Simulation summary

When cubic Tl2CdZnF6 (Fm-3m) (in the Cs2CdZnF6 lattice) is calculated with G0W0+BSE, the lowest direct exciton binding energy is 0.980 eV and the n(589 nm) with excitonic effects is 1.865.
When tetragonal N (P4_2/mnm) (external pressure of 1 GPa) is calculated with HSE06+BSE, the lowest direct exciton binding energy is 5.317 eV, the optical gap (lowest bright exciton) is 7.603 eV and the n(589 nm) with excitonic effects is 1.445. Experimentally, N2 (solid) at ambient pressure has a refractive index of 1.22 (at 488 nm, 60 K).
We ran HSE06+BSE on RbAgC2 (P4/mmm) and found that its lowest direct exciton binding energy is 1.162 eV, its optical gap (lowest bright exciton) is 3.060 eV and its n(589 nm) with excitonic effects is 2.133.
We ran HSE06+BSE on HP3-SiS2 ([110] axis strained uniaxially by +2.25%) and found that its lowest direct exciton binding energy is 0.313 eV, its optical gap (lowest bright exciton) is 4.120 eV and its n(589 nm) with excitonic effects is 2.485.
We ran HSE06+BSE on monoclinic K2HSCl (P2_1/m) (in the K2HSBr lattice) and found that its lowest direct exciton binding energy is 1.183 eV, its optical gap (lowest bright exciton) is 3.303 eV and its n(589 nm) with excitonic effects is 1.801.
We ran HSE06+BSE on tetragonal LuScAs2O8 (I-4m2) (remark: doubtful) and found that its lowest direct exciton binding energy is 0.667 eV and its n(589 nm) with excitonic effects is 1.974.
We ran HSE06+BSE on orthorhombic CsRbO2 (Imm2) and found that its lowest direct exciton binding energy is 1.311 eV and its optical gap (lowest bright exciton) is 2.070 eV.
We ran G0W0+BSE on monoclinic Zn2As2O7 (C2/m) and found that its lowest direct exciton binding energy is 0.449 eV and its n(589 nm) with excitonic effects is 1.850.